Computed values

[DFT (r2SCAN)] Zn3Sc2Ge3 in Pmmm: Zn–Zn nearest-neighbor distance = 2.76 Å, NN Sc–Ge separation = 2.78 Å, NN Zn–Ge separation = 2.81 Å
[DFT (r2SCAN)] BaSn4Bi in Immm: Sn–Sn nearest-neighbor distance = 2.93 Å, NN Sn–Bi separation = 3.35 Å, NN Ba–Bi separation = 3.69 Å